Simulation summary

Within r²SCAN, an O atom (bonded to 1 Ga and 3 Zn; 3.76 Å from the defect) at interstitial H (charge -1; as a hydroxyl; nearest metals In at 2.5 Å, In at 2.5 Å, In at 2.7 Å, Zn at 2.8 Å and Zn at 2.8 Å) in amorphous InGaZnO₄ generated with a cooling rate of 3 K/ps (remark: such values missed their lab check; a learned potential made the glass; it may ionize in a larger cell; metals trap two of the electrons, and in HSE06 such forms are almost never as stable as charge +1; includes a lasting rearrangement of the glass) is found to have a quadrupole coupling C_Q of ¹⁷O of 2.54 MHz and a field-gradient asymmetry η of 0.76.